Simulation summary

Compound	System	Theory	Remark	Sliding energy measured from the AbbA BccB registry [meV per unit cell]	d_int (distance between the layers' facing atomic planes) [Å]
parallel bilayer of GaSe-type GaTe midway between AbbA BccB and AbbA CaaC stacking	stacking notation starts at the bottom, capitals mark anions	rev-vdW-DF2	not checked against measurements; sensitive to the choice of valence shells	19.96	3.555